* LaCuZnAs2 in P3m1: r2SCAN magnetization M 0.0 μB/atom
* HfTa<sub>2</sub>VO<sub>6</sub> in P-1: PBE magnetization M 0.0 μB/atom
* Co<sub>2</sub>ScTaN<sub>4</sub> in P-3m1: r2SCAN+rVV10 magnetization M 0.0 μB/atom
* BaYCuS<sub>3</sub> in Cmcm: r2SCANh magnetization M 0.0 μB/atom
* NaLi(BF<sub>4</sub>)<sub>2</sub> in R32: HSE06 magnetization M 0.0 μB/atom
* ThMnCN in Pnma: r2SCAN+rVV10 magnetization M 0.0 μB/atom
* Cs<sub>4</sub>NiAl<sub>3</sub>O<sub>8</sub> in P-4: r2SCAN magnetization M 0.0 μB/atom
* TiTa<sub>3</sub>B<sub>2</sub>N<sub>2</sub> in Amm2: r2SCAN magnetization M 0.0 μB/atom
* ZnB2O4 in Pna21: r2SCAN magnetization M 0.0 μB/atom
* chalcopyrite AgAlTe<sub>2</sub>: r2SCAN magnetization M 0.0 μB/atom
* CuSiB<sub>6</sub> in Pbcn: HSEsol magnetization M 0.0 μB/atom
* Tl<sub>3</sub>AsO<sub>4</sub> in P-43m: r2SCAN magnetization M 0.0 μB/atom
* Ra<sub>2</sub>FeTaO<sub>6</sub> in P4/mmm: r2SCAN+U magnetization M 0.0 μB/atom
* Gd<sub>2</sub>MnCl in P6<sub>3</sub>/mmc: PBE magnetization M 3.8 μB/atom
* NdThAs<sub>2</sub>S<sub>2</sub> in P4mm: PBE (remark: 4f moments left out) magnetization M 0.0 μB/atom
* Mn<sub>7</sub>PoO<sub>12</sub> in Im-3: r2SCAN (remark: the magnetic order is undecided) magnetization M 1.1 μB/atom
* CuZnGaSe<sub>3</sub> in Cm: r2SCANh magnetization M 0.0 μB/atom
* ScCrCo<sub>6</sub>C in F-43m: PBE magnetization M 0.1 μB/atom
* FeScO<sub>3</sub> in Pnma: r2SCAN+U magnetization M 0.0 μB/atom
* Rb<sub>2</sub>YBiS<sub>4</sub> in P2/m: HSE06+D3 magnetization M 0.0 μB/atom
* EuSeO<sub>3</sub> in R3c: r2SCAN magnetization M 1.4 μB/atom
* NaSn<sub>2</sub>As<sub>2</sub> in R-3m: r2SCAN magnetization M 0.0 μB/atom
* Pd<sub>15</sub>P<sub>2</sub> in R-3: r2SCAN magnetization M 0.0 μB/atom
* NaZnAs in P4/nmm: HSEsol magnetization M 0.0 μB/atom